Computed values

formula & symmetry & functional & remark & ΔE$_f$ [eV per atom] \\
\hline
CoCu$_3$ & Pmm2 & PET-OMat-S (machine-learned potential) & - & 0.13 \\
Na$_2$CoNiO$_4$ & P$\bar{3}$m1 & PW91 & doubtful: it includes the strain energy of another functional's geometry & -1.29 \\
PdCoNi$_2$ & F$\bar{4}$3m & PET-OMat-S (machine-learned potential) & - & 0.16 \\
LiCd$_2$ & P6/mmm & PET-OMat-S (machine-learned potential) & - & -0.19 \\
ordered Al$_{0.5}$Ga$_{0.5}$As & P4/mmm & PBE+D3 & - & -0.15 \\
ordered LiTa$_{0.5}$Nb$_{0.5}$O$_3$ & R3 & SevenNet-0 (machine-learned potential) & - & -2.63 \\
TaWMo2P4 & Pmm2 & PET-OMat-S (machine-learned potential) & - & -0.66 \\
Ti4Ir7Co & C2/m & DFT (PBEsol) & - & -0.39 \\
LiY$_2$Si$_2$ & P4/mbm & r2SCAN meta-GGA & - & -0.72 \\
Ba3CrMnO6 & R-3c & PBE+U & - & -2.64 \\
SrV$_4$O$_{10}$ & P$\bar{1}$ & PBE+U & - & -2.60 \\
ordered In$_{0.25}$Sc$_{0.5}$Al$_{0.25}$N & P2/m & PET-OMAD-S (machine-learned potential) & - & -1.25 \\
Ru$_4$Co$_3$Ni & P4/mmm & LAK & doubtful: it includes the strain energy of another functional's geometry & 0.12 \\
InGaBi2 & R-3m & DFT (PBE) & - & 0.09 \\
CuZn$_2$ScS$_4$ & I$\bar{4}$2m & DFT (PBEsol) & - & -0.99 \\
HfTi3Si2Ge2 & Pm & r2SCAN meta-GGA & - & -0.73 \\
ordered PbHf$_{0.5}$Ti$_{0.5}$O$_3$ & Fm$\bar{3}$m & r2SCAN meta-GGA & - & -2.70 \\
InGaSe3 & R32 & AM05 & doubtful: it includes the strain energy of another functional's geometry & -0.43 \\
PbMgSSe & P$\bar{6}$m2 & PBE+D3(BJ) & - & -0.68 \\
ordered ZnSe$_{0.5}$S$_{0.5}$ & P6$_3$mc & DFT (PBE) & doubtful: it includes the strain energy of another functional's geometry & -0.73 \\
LiCu$_3$In$_2$ & P$\bar{3}$m1 & DFT (PBE) & - & 0.06 \\
ordered Mg$_{0.5}$Zn$_{0.5}$Te & P3m1 & PET-OMat-S (machine-learned potential) & - & -0.66 \\
FeCo2F9 & P1 & PBE+U & - & -2.36 \\
HfSeTe & P3m1 & rVV10 & doubtful: it includes the strain energy of another functional's geometry & -1.00 \\